Simulation summary

4H-SiC, Al dopant on a Si site (AlSi), 4H polytype, charge 0, spin 1/2, on the hexagonal site of Si, about C1 symmetry, nucleus: Si with 4 C at 1.86 to 1.90 Å, 1.86 Å from the atom with the most spin / DD-PBE0 on HSE06 geometries (remark: the cell is far too small for this state; sensitive to the k-mesh) / atomic spin population (Voronoi partitioning) 0.004 electrons
Si, Ga at a substitutional site paired with Sn at a substitutional site (GaSi–SnSi), charge 0, spin 1/2, about C3v symmetry, nucleus: Si with 4 Si at 2.35 to 2.36 Å, 7.74 Å from the atom with the most spin, mean of 3 alike / HSE06 (remark: probably depends on the cell's size) / atomic spin population (Voronoi partitioning) 0.012 electrons / net p-electron spin within the atom's projector augmented-wave sphere 0.005 electrons / N_d↑ − N_d↓ in the atom's PAW sphere 0.001 electrons
α-quartz SiO2 [P3221], As on Si's site next to F on O's site, charge -1, spin 1/2, about C1 symmetry, nucleus: F with 1 Si at 1.58 Å, part of the defect, 2.83 Å from the atom with the most spin / PBEsol on HSE06 geometries (remark: this charge is never the stable one) / atomic spin population (Voronoi partitioning) 0.033 electrons
m-HfO2, In dopant on a Hf site (InHf), charge 0, spin 1/2, about C1 symmetry, nucleus: Hf with 7 O at 2.05 to 2.25 Å, 2.11 Å from the atom with the most spin / PBEsol on HSE06 geometries (remark: a lower, rearranged state exists) / atomic spin population (Voronoi partitioning) -0.006 electrons
sinoite (Si2N2O), O-site vacancy (VO), charge -1, spin 1/2, about C1 symmetry, nucleus: Si with 3 N at 1.79 to 1.83 Å and 1 Si at 2.38 Å, 2.38 Å from the atom with the most spin / PBEsol on HSE06 geometries / atomic spin population (Voronoi partitioning) 0.248 electrons
beta-Si3N4 [P63/m], As on N's site, charge -3, spin 1/2, on the N site with 3 Si at a mean 1.74 Å, about C1 symmetry, nucleus: Si with 3 N at 1.86 to 1.88 Å, 2.67 Å from the atom with the most spin / PBEsol on HSE06 geometries (remark: this charge is never the stable one) / atomic spin population (Voronoi partitioning) 0.112 electrons
monoclinic ZrO2, oxygen divacancy (VO–VO), charge +1, spin 1/2, on the O site with 4 Zr at a mean 2.21 Å and the O site with 3 Zr at a mean 2.09 Å, about C1 symmetry, nucleus: Zr with 7 O at 2.05 to 2.28 Å, 6.3 Å from the atom with the most spin / PBEsol on HSE06 geometries / atomic spin population (Voronoi partitioning) 0.004 electrons
ordered Hf0.5Zr0.5O2 [Pc], Ti dopant on a Hf site (TiHf), polar orthorhombic phase, Hf and Zr in alternate (001) planes, charge +1, spin 1/2, about C1 symmetry, nucleus: Hf with 7 O at 2.02 to 2.52 Å, 4.66 Å from the atom with the most spin / DD-PBE0 on HSE06 geometries (remark: a lower, rearranged state exists) / atomic spin population (Voronoi partitioning) 0.001 electrons
zinc-blende Si0.5Ge0.5, Cu dopant on a Si site (CuSi), an ordered alloy, charge 0, spin 1/2, about Cs symmetry, nucleus: Si with 4 Ge at 2.40 to 2.41 Å, 2.4 Å from the atom with the most spin / DD-PBE0 on HSE06 geometries (remark: not the lowest state that a search found; not HSE06's ground state; probably depends on the cell's size; a mean over unlike nuclei or directions; sensitive to the k-mesh) / atomic spin population (Voronoi partitioning) 0.034 electrons